DFT results

We ran r2SCAN+rVV10 on the (001) surface of stannite-type Cu2HgSiTe4 and found that its surface formation energy is 0.45 J m⁻².

When cubic Al20GaV2 [Fd-3m, cubic] is calculated with r2SCAN meta-GGA, the magnetization M is 0.00 μ_B/atom.

We ran r2SCAN meta-GGA on tetragonal Al3InSb4 [I-42m, tetragonal] and found that its magnetization M is 0.00 μ_B/atom.

We ran r2SCAN+rVV10 on Mn4(OH)9F7·H2O [P1] and found that its E_f is -1.69 eV per atom.

We ran r2SCAN meta-GGA on tetragonal Hf4N5 [I4/m, tetragonal] and found that its compression modulus is 228 GPa.

We ran r2SCAN meta-GGA on hexagonal AlMgY [P-62m, hexagonal] and found that its rigidity modulus is 48 GPa and its E is 114 GPa.

We ran r2SCANh on monoclinic O9Ta3Y [P21/m, monoclinic] and found that its magnetization M is 0.00 μ_B/atom.

We ran G0W0 with spin-orbit coupling on cubic Ac4AsP3 [Pm-3m, cubic] and found that its calculated band gap E_g is 0.41 eV.